With PBEsol, we obtain for Ti₆CuTe₂ [P6̄2m] a mean density of states in a window of roughly ±0.4 eV centred on EF of 0.883 states/eV per atom. Calculations on Ta₃Si₂ [P4/mbm] with HSE06 yield a mean density of states in a window of roughly ±0.4 eV centred on EF of 0.422 states/eV per atom.